Calculated properties

wurtzite ZnO doped with 8.33% Ca on the cation sites, fully relaxed Zn44Ca4O48 supercell, one special quasi-random structure by r2SCAN (remark: not checked against measurements) -> thickness coupling coefficient kt² 11.4 %
wurtzite AlN alloyed with Zn and Ti at 16.7% and 16.7% of the cation sites, respectively, (0001) growth plane, +3% biaxial strain, disorder represented by a single quasi-random Al32Zn8Ti8N48 supercell by PBEsol (remark: the same calculation in r2SCAN+rVV10 missed its lab check) -> thickness coupling coefficient kt² 23.8 %
wurtzite ZnO with Mg on 16.7% of the cation sites, stress-free, one quasi-random Zn40Mg8O48 cell by PBEsol (remark: not checked against measurements) -> thickness coupling coefficient kt² 8.7 %
wurtzite GaN alloyed with Mg and Ti at 12.5% and 12.5% of the cation sites, respectively, fully relaxed Ga36Mg6Ti6N48 supercell, one special quasi-random structure by LDA (remark: not checked against measurements) -> thickness coupling coefficient kt² 3.9 %
wurtzite AlN doped with 33.3% La on the cation sites, (0001) growth plane, +2% biaxial strain, disorder represented by a single quasi-random Al32La16N48 supercell by PBEsol (remark: the same calculation in r2SCAN+rVV10 missed its lab check) -> thickness coupling coefficient kt² 5.8 %
wurtzite GaN doped with 8.33% Y on the cation sites, (0001) growth plane, -2% biaxial strain, disorder represented by a single quasi-random Ga44Y4N48 supercell by PBEsol (remark: not checked against measurements) -> thickness coupling coefficient kt² 1.5 %
wurtzite GaN alloyed with Be and Ti at 12.5% and 12.5% of the cation sites, respectively, fully relaxed Ga36Be6Ti6N48 supercell, one special quasi-random structure by PBEsol (remark: not checked against measurements) -> thickness coupling coefficient kt² 2.9 %
wurtzite Al0.67Sc0.33N with Y on 8.33% of the cation sites, stress-free, one quasi-random Al28Sc16Y4N48 cell by LDA (remark: the same calculation in r2SCAN+rVV10 missed its lab check) -> thickness coupling coefficient kt² 27.1 %
wurtzite ZnO doped with 25% Cd on the cation sites, (0001) growth plane, +1% biaxial strain, disorder represented by a single quasi-random Zn36Cd12O48 supercell by PBEsol (remark: not checked against measurements; the gap is narrow, which makes responses unsure) -> thickness coupling coefficient kt² 10.8 %
wurtzite AlN in which Mg replaces 2.08% of the cations and O replaces 2.08% of the anions, fully relaxed Al47MgN47O supercell, one special quasi-random structure by LDA (remark: the same calculation in r2SCAN+rVV10 missed its lab check) -> thickness coupling coefficient kt² 8.3 %
wurtzite AlN alloyed with Mg and Ta at 16.7% and 8.33% of the cation sites, respectively, (0001) growth plane, -1% biaxial strain, disorder represented by a single quasi-random Al36Mg8Ta4N48 supercell by LDA (remark: the same calculation in r2SCAN+rVV10 missed its lab check) -> thickness coupling coefficient kt² 9.7 %
wurtzite ZnO alloyed with Li and Y at 4.17% and 4.17% of the cation sites, respectively, fully relaxed Zn44Li2Y2O48 supercell, one special quasi-random structure by HSE06 (remark: not checked against measurements) -> thickness coupling coefficient kt² 10.6 %